Calculated properties

Formula	Space group	Theory	Elastic tensor component C44 [GPa]	VRH Poisson's ratio	Empirically estimated Vickers hardness [GPa]	Speed of sound (longitudinal, polycrystalline) [km/s]	Transverse sound velocity v_t of the polycrystalline aggregate [km/s]	Elastic-constant Debye temperature T_D [K]
Ga₂Al₅P₇	R3m	PET-OMat-S (machine-learned potential)	42.91	0.249	7.292	7.196	4.160	499.3